DFT results

r2SCAN predicts that Heusler Co₂MnSn has a density of states within about 0.2 eV of the Fermi level of 0.429 states/eV per atom, a mean Fermi velocity of 4.889 10⁵ m/s, a spin polarisation near the Fermi level of 18.58 % and a largest spin moment on one atom of 3.465 μB. Experimentally, Co2MnSn (Fm-3m) has an ordered moment of 3.6 μB (L2_1, for Mn).